Computed values

4H-SiC, point defect Gd_C, 4H polytype, quasi-cubic (k) C site, charge +2, 1 unpaired electron, Gd relaxed off the site; DFT-PBEsol (remark: from a small supercell, whose images affect the defect strongly; rough, as its distortion may be an artifact of one k-point); distance from Gd to C (the 2nd nearest C among the neighbors of Gd and of its starting site): 2.50 Å; stretching force constant between Gd and C (the 2nd nearest C among the neighbors of Gd and of its starting site): 4.8 eV/Å²; distance from Gd to Si (the 3rd nearest Si among the neighbors of Gd and of its starting site): 2.65 Å; stretching force constant between Gd and Si (the 3rd nearest Si among the neighbors of Gd and of its starting site): 8.8 eV/Å²; distance from Gd to Si (the 4th nearest Si among the neighbors of Gd and of its starting site): 2.71 Å; stretching force constant between Gd and Si (the 4th nearest Si among the neighbors of Gd and of its starting site): 7.4 eV/Å²